H-covered AlN(000-1), reaction GaH(g) + H* → GaH2* (insertion in a surface bond) at a surface N atom, H on three top atoms in four, 1.00 nm² cell by r²SCAN+rVV10 -> Bader net atomic charge on the reacting N atom, transition state -2.25 e, Bader net atomic charge on the reacting H atom, transition state -0.02 e, Bader net atomic charge on the reacting Ga atom, transition state 0.84 e